Crystal & Symmetry & Case & Theory & Remark & Result \\
\hline
lanthanum scandium aluminum oxide La$_2$ScAlO$_6$ & R$\bar{3}$ & - & r2SCAN meta-GGA & - & calculated minimum vertical band gap 4.907 eV \\
Sr$_4$In$_6$O$_{12}$Te & I$\bar{4}$3m & - & HSE06 hybrid DFT & - & calculated minimum vertical band gap 2.142 eV \\
ScTaO4 & I41/amd & - & LAK & doubtful: it includes the strain energy of another functional's geometry & formation energy -3.4 eV atom⁻¹ \\
Ti$_4$Pt$_4$In$_2$BiSb & I$\bar{4}$ & - & vdW-DF3-opt2 & doubtful & electron band mass 0.68 mₑ \\
cerium iron germanide CeFeGe$_3$ & I4mm & -2% uniaxial strain along [001] & CHGNet 0.3.0 (machine-learned potential) & without LO-TO splitting & highest-frequency Γ mode without LO–TO splitting 272 cm⁻¹ \\
Sn4S5 & I4/m & +2.4% biaxial strain in the (110) plane, other dimensions held & PET-OMAD-S (machine-learned potential) & - & lowest zone-centre optic mode frequency (negative when imaginary) 51.47 cm⁻¹ \\
CaZrP$_2$O$_8$ & C2/m & - & DFT (PBEsol) & without LO-TO splitting & highest-frequency Γ mode without LO–TO splitting 1191 cm⁻¹ \\
calcium zinc oxide Ca$_2$ZnO$_3$ & P$\bar{3}$m1 & - & MACE-MPA-0 (machine-learned potential) & - & lowest zone-centre optic mode frequency (negative when imaginary) 87.21 cm⁻¹ \\
Hg6S5Te & P3m1 & - & LC-ωPBE & - & calculated energy band gap 3.7 eV \\
Ga$_3$AlN$_3$P & P3m1 & - & r2SCAN meta-GGA & - & density of electronic states g(E) within roughly 0.2 eV on either side of the Fermi level 0.052 states/eV per atom \\
magnesium bismuth fluoride MgBi$_2$F$_8$ & C2/m & - & B1WC & - & calculated energy band gap 6.3 eV \\
Ba$_3$AsCl$_3$ & Pm$\bar{3}$m & on the lattice of Sr3AsCl3 & r2SCAN meta-GGA & - & average nearest-neighbour interatomic distance 3.045 Å; mean bond length between the Ba site and its 6 nearest neighbours 3.045 Å \\